DFT results

According to DFT-HSE06, the ordered Cd0.75Zn0.25S0.25Te0.75 (11-20) surface (No. 160) (8.8 Å thick film) has an average nearest-neighbor distance ⟨dNN⟩ of 2.621 Å, an extent of the slab's atomic coordinates along the surface normal of 7.503 Å and a separation of the closest pair of atoms of 2.477 Å.
At the DFT-HSE06 level, the (010) surface of BeZnTe2 (Pna21) (16.5 Å film) shows an average nearest-neighbor distance ⟨dNN⟩ of 2.467 Å, an extent of the slab's atomic coordinates along the surface normal of 15.07 Å and a separation of the closest pair of atoms of 2.347 Å.